* monoclinic hafnium oxide, Al–Li defect pair (Al_{Hf}–Li_{i}), ground-state structure at each charge state q: r2SCAN (remark: the supercell may bias an open shell's anisotropy; not checked against measurements) minimum principal component of the elastic dipole tensor, charge state +1, Fermi level at the valence band maximum (positive for expansion) -9.6 eV, elastic dipole tensor, middle principal component, q = +1, E_F at VBM, positive if the defect expands the lattice -2.8 eV, largest principal elastic dipole component, q = +1, Fermi level referenced to and set at the VBM (positive sign for lattice dilation) 2.0 eV
* clean Ru(0001) surface, tricarbonyl(1,3-cyclohexadiene)ruthenium adsorbed on a full inhibitor layer of trimethoxy(propyl)silane (bound by Si(nPr)(OMe)3 → SiC6H15O3* + ½ H2; 1.9 per nm²), less one molecule per cell,, 1.57 nm² supercell: r2SCAN+rVV10 (remark: not checked against measurements) adsorption energy of the intact molecule, negative when bound -1.12 eV
* p(2×2) buckled-dimer reconstruction of clean Si(100), band of the torsion of CH3 bonded to N (one mode per cell) at the reacting site after the step Hf(NEtMe)4 → Hf(NEtMe)3* + NEtMe*, cell area 1.2 nm²: rev-vdW-DF2 (remark: not checked against measurements; the product may have lower forms) infrared band strength per cell for out-of-plane polarisation 0.0 km/mol
* arsenic substituting for a threefold-coordinated silicon atom bonded to three nitrogen atoms close to the interface of SiO2 on Si3N4, a-Si3N4 side of interface 1, d = 2.0 Å: HISS (remark: one site in one model; shallow levels aren't counted; the defect moves or rebonds away from this site) stable charge state at the a-Si3N4 VBM 0.00 e, stable defect charge for the Fermi level at the bottom of the conduction band of amorphous Si3N4 -2 e
* an O vacancy near the interface of amorphous SiO2 on β-Ga2O3(-201), 1.0 Å into the β-Ga2O3 from interface 1, total charge 0, reaction: the O vacancy + H2 → 2 H on its cations: r2SCAN (remark: one path at one site in one model; more than one step, with one saddle converged; a lower spin state wasn't relaxed; only H's modes are counted, with one too many at the saddle; not checked against measurements) zero-point vibrational energy (ZPVE) correction to the forward barrier height, with H -0.003 eV, zero-point energy correction to the forward activation energy, with deuterium -0.002 eV, zero-point energy correction to the reverse barrier for hydrogen -0.058 eV, zero-point energy correction to the reverse barrier for deuterium -0.041 eV, zero-point energy correction to the reaction energy, with hydrogen 0.055 eV, ZPE correction to the reaction energy (D) 0.039 eV
* the reaction SiH2CH3* → SiHCH3* + H* on W(110): harmonic transition-state theory on optB88-vdW//rev-vdW-DF2 (remark: the same calculation in rev-vdW-DF2 missed its lab check on barriers) 300 °C reverse rate constant per site at unit coverages, log10(k/s⁻¹) 9.3
* O interstitial near the amorphous HfO2/amorphous InGaZn4O7 interface, on the a-HfO2 side, 1.2 Å from interface 1, bonds: 2 O at charge +2, 2 Hf and 1 Zn at charge -2: TASK (remark: one site in one model; shallow levels aren't counted; includes a wider rearrangement of the stack; the defect moves or rebonds away from this site; its depth differs with its charge) stable charge state at the a-InGaZn4O7 VBM 2 e, stable defect charge for the Fermi level at the bottom of the conduction band of amorphous InGaZn4O7 -2 e
* hydroxylated wurtzite ZnO(0001) with a bridging OH density of 5.6 × 10¹⁴ cm⁻², surface O atom (bonded to H and Zn, and to Zr of the adsorbate; donating an H bond to O; 0.5 Å above the adsorbate-free surface's top heavy atom) beside the adsorbed product of the step O-H* + Zr(NMe2)4 → O-Zr(NMe2)3* + HNMe2, areal coverage of 0.92 per square nanometer: r2SCAN+rVV10 (remark: the slab has an unscreened polarization field; the product may have lower forms) internuclear distance of the oxygen-hydrogen bond 0.99 Å, internuclear distance of the oxygen-zinc bond 1.99 Å, length of the O-Zr bond to the adsorbed species 2.08 Å, H···A contact length of the donated hydrogen bond (A = O) 1.73 Å
* aqueous [Ni(C5H5N)(H2O)5]²⁺, octahedral, triplet, ligand bound by 1 ring N; ligand, in any protonation state: pyridine: B3LYP-D4/C-PCM with 12 explicit outer waters mean Ni–N_ring bond distance 2.076 Å, average nickel–water bond length 2.119 Å, H-bond count with outer waters (solute as donor) 10, number of H-bonds accepted by the solute from the outer waters 5
* pristine RuAl(110), C atom (in C8H10O2Ru; bonded to O and Ru, and to 2 Ru and Al of the surface; one of 2 alike) of reacted tricarbonyl(2,3-dimethylbutadiene)ruthenium (split into C8H10O2Ru (on Al and Ru) and CO (on Ru)), areal coverage of 1.00 per square nanometer: r2SCAN on r2SCAN+rVV10 geometries (remark: other products may be lower) ground-state Bader charge of C 0.34 e, Bader charge on C in the core-hole state, including the charge of the hole -0.33 e, Bader electron gain ΔN of the adsorbate in response to core ionization (overestimates the transferred charge) 1.04
* gaseous SiMeF3, name: trifluoro(methyl)silane: B2GP-PLYP-D3(BJ)//ωB97X-D3(BJ) (remark: the ion is at best metastable) adiabatic EA -1.00 eV
* pair of neutral Ti and Nb atoms in vacuum, lowest-lying state found, central collision (b = 0), energy in the centre-of-mass frame: scalar-relativistic CCSD(T) (remark: not checked against measurements; less sure, as one determinant describes the pair poorly) distance of closest approach r_0 at E = 1 eV 1.607 Å, distance of closest approach r_0 at E = 300 eV 0.803 Å
* amorphous 3:1:1 indium-gallium-zinc oxide, random atom, defect-free: r2SCAN ΔSCF (remark: not checked against measurements; a learned potential made the glass) O 1s ⟨ΔE_b⟩ over the 5 sites with bonds to 3 In (zero at the mean O binding energy of the film without defects) -0.43 eV, O 1s core-level binding energy shift relative to the O average in the defect-free film, averaged over the 7 sites bonded to 3 In and 1 Ga 0.29 eV, O 1s ⟨ΔE_b⟩ over the 4 sites with bonds to 4 In (zero at the mean O binding energy of the film without defects) -0.05 eV, mean Zn 2p core-level binding-energy shift over 8 sites (relative to the Zn mean in the defect-free film) -0.10 eV, lowest Zn 2p core-level shift among 8 sites, relative to the mean Zn 2p binding energy of the defect-free film -0.31 eV, E_b(Zn 2p, highest of 8 sites) − E_b(Zn 2p, defect-free film mean) 0.10 eV
* amorphous-phase InGaZnO4, O atom (bonded to 1 In and 2 Ga at 1.82 to 2.23 Å), defect-free quenched configuration #7: r2SCAN (remark: such values missed their lab check; a learned potential made the glass) ¹⁷O C_Q -3.00 MHz, EFG asymmetry parameter η 0.86
* Al(Me-amd)(C2H5)2 adsorption on the Al/Ir-terminated (110) surface of IrAl, Me-amd: N,N'-dimethylacetamidinate: detailed balance with unit sticking on r2SCAN+rVV10//rev-vdW-DF2 (remark: the same calculation in rev-vdW-DF2 missed its lab check on binding energies) log10 of the desorption rate constant in s⁻¹ at 200 °C -3.1, log10 of the desorption rate constant in s⁻¹ at 300 °C 1.3, log10 of the desorption rate constant in s⁻¹ at 400 °C 4.3
* gaseous SiH(OEt)3⁺, doublet, cation of: triethoxysilane: ωB97X-D3(BJ) Hirshfeld charge of the silicon atom 0.56 e, Hirshfeld atomic charge of the terminal H on the Si centre -0.04 e, least positive Hirshfeld charge on one ethoxo ligand 0.00 e, most positive Hirshfeld charge on one ethoxo ligand 0.47 e, unpaired spin population on silicon from Hirshfeld analysis 0.01, Hirshfeld spin population of the monatomic H ligand on the central Si 0.00